Computed values

[AM05] Zn2SeS [P3m1], 12% unlike-species pairs, P3m1 ordering (remark: doubtful: it includes the strain energy of another functional's geometry): ΔE relative to the P3m1 ordered structure (25% unlike pairs) = -0.201 meV/atom